Simulation summary

formula; symmetry; method; remark; E_f [eV/atom]
orthorhombic LaAgTe2 (lanthanum silver telluride); P2_12_12_1, #19; hybrid DFT (HSE06); -; -1.2
YScS4; P-1; DFT (r2SCAN); -; -1.9
tetragonal YCuAu2 intermetallic; P4/mmm, #123; PET-OMAD-S (machine-learned potential); -; -0.4
trigonal WSi5C6; P3m1, #156; DFT (LDA); -; -0.1
rhombohedral CdZnSeTe; R3m, #160; DFT-PBEsol; -; -0.5
orthorhombic Hf4PdZn intermetallic; Cmmm, #65; MACE-MPA-0 (machine-learned potential); -; -0.3
rhombohedral Cu6Se3S; R3, #146; vdW-DF3-opt2; -; -0.1
monoclinic YN2 (yttrium nitride); C2/c, #15; DFT (r2SCAN); -; -1.0
monoclinic LaYO3 (lanthanum yttrium oxide); P2_1/m, #11; N12; doubtful: it includes the strain energy of another functional's geometry; -3.4
rhombohedral FrRuCl6 (francium ruthenium chloride); R-3, #148; DFT (LDA); "not the ground state; doubtful: it includes the strain energy of another functional's geometry"; -1.0
orthorhombic Li2RbPSe2S2; Fmm2, #42; PET-OMat-S (machine-learned potential); -; -0.9
orthorhombic CsCuCdSe2 (cesium copper cadmium selenide); Cmme, #67; TPSS; doubtful: it includes the strain energy of another functional's geometry; -0.7
K2HfCl2I4; C2/m; LAK; doubtful: it includes the strain energy of another functional's geometry; -1.8
tetragonal KLiO (potassium lithium oxide); P4/nmm, #129; DFT (r2SCAN); -; -1.6
monoclinic Co2PtNi2 intermetallic; C2/m, #12; SevenNet-0 (machine-learned potential); -; 0.0
orthorhombic CaYbCo4Ge4 (calcium ytterbium cobalt germanide); Cmmm, #65; rev-vdW-DF2; -; -0.5
monoclinic SrP3 (strontium phosphide); C2/m, #12; DFT-PBEsol; -; -0.7
monoclinic La6N4SeS; C2/m, #12; hybrid DFT (HSE06); -; -1.7
InSb3STeSe4; Cm; rVV10; -; -0.3
tetragonal CdAg5 intermetallic; P4/mmm, #123; mBEEF; -; 0.0
rhombohedral Mg2Ge3S3Se2; R-3m, #166; BLYP; -; -0.8
monoclinic BiSb3Se6; Cm, #8; r²SCAN+D3(BJ); -; -0.3
trigonal ZrN2O6F2; P-3m1, #164; TPSS; doubtful: it includes the strain energy of another functional's geometry; -0.8
tetragonal BeAl2SiAs4; I-42m, #121; DFT-PBEsol; -; -0.3